Calculated properties

Task: estimate the AM05 result for ordered Ba₀.₅Sr₀.₅Se₀.₂₅Te₀.₇₅ (Cmmm).
Answer: E_form -1.92 eV atom⁻¹

Task: estimate the PBEsol result for Cd3Hg4STe6 (Cm).
Answer: E_form -0.27 eV atom⁻¹

Task: estimate the r2SCAN+SOC result for ordered Cs₀.₂K₀.₈H (C2/m).
Answer: E_form -0.27 eV atom⁻¹

Q: What does SevenNet-0 (machine-learned potential) give for Hf₆CN (P3̄1c)?
A: The E_form is -0.80 eV atom⁻¹.

Q: What does PBEsol give for ordered Co₂WSi₀.₅Ge₁.₅ (Amm2)?
A: The E_form is 0.10 eV atom⁻¹.

Q: What does HSE06 give for Pd2Ge3 (Pnma)?
A: The E_form is -0.39 eV atom⁻¹.

Task: estimate the HSE06 result for scandium iron germanide (ScFeGe) (I4/mmm) (remark: doubtful: it includes the strain energy of another functional's geometry).
Answer: E_form -0.38 eV atom⁻¹

Q: What does PBEsol give for titanium telluride (Ti₅Te₄) (I4/m)?
A: The E_form is -0.75 eV atom⁻¹.

Task: estimate the HSE06 result for Pt₅NiCu₄ intermetallic (P4/mmm) (remark: doubtful: it includes the strain energy of another functional's geometry).
Answer: E_form -0.21 eV atom⁻¹

Task: estimate the HSE06 result for Y₆Rh₅Ga intermetallic (Immm) (remark: doubtful: it includes the strain energy of another functional's geometry).
Answer: E_form -0.94 eV atom⁻¹

Task: estimate the PET-OMat-S (machine-learned potential) result for ordered V₂In₀.₅Ga₀.₅C (P6̄m2).
Answer: E_form -0.46 eV atom⁻¹

Q: What does HSE06 give for Sn₃Te₂S₂ (C2/m) (remark: doubtful: it includes the strain energy of another functional's geometry)?
A: The E_form is -0.27 eV atom⁻¹.

Task: estimate the PET-OMAD-S (machine-learned potential) result for TaNb₂Mo₃ intermetallic (Amm2).
Answer: E_form -0.08 eV atom⁻¹

Task: estimate the PBEsol result for CsKPb2Br6 (Amm2).
Answer: E_form -1.40 eV atom⁻¹

Task: estimate the r²SCAN result for MgZn7SeTe7 (Pmm2).
Answer: E_form -0.66 eV atom⁻¹

Q: What does r²SCAN give for Y₈CoAgAu intermetallic (Cm)?
A: The E_form is -0.25 eV atom⁻¹.